DFT results

MoOBr* → MoBr* + O* on Mo(111) was studied in harmonic transition-state theory on rev-vdW-DF2 (remark: this method missed its lab check on barriers), where its log10 of the forward rate constant in s⁻¹ (200 °C) equals 5.0, its log10 of the forward rate constant in s⁻¹ (300 °C) equals 6.4, its log10 of the forward rate constant in s⁻¹ (400 °C) equals 7.4 and its log10 of the backward rate constant in s⁻¹ (300 °C, per site at unit coverages) equals 7.1.
Within HSE06-D3(BJ)//r2SCAN+rVV10, the reaction O-[C4H12NSi]* + Hf(NMe2)4 → O-Hf(NMe2)3* + [C4H12NSi]NMe2 (Hf(NMe2)4 = tetrakis(dimethylamido)hafnium) at a full inhibitor layer of bis(dimethylamino)dimethylsilane (bound by SiMe2(NMe2)2 + H* → SiC4H12N* + C2H7N; 0.7 per nm²) on methylated amorphous SiO₂ with 2.8 Si-CH₃/nm² and 1.4 OH/nm² (model of SiOCH) (1.45 nm² surface unit cell) (remark: not checked against measurements; one patch of a glass that a learned potential made; the slab may have a lower form) is found to have a transition-state energy (relative to the separated reactants) of 1.37 eV, an activation barrier (from the adsorbed state) of 2.31 eV, a reaction energy (from the separated reactants to the adsorbed products) of -0.69 eV and a reaction energy (from the separated reactants to the separated products) of -0.54 eV.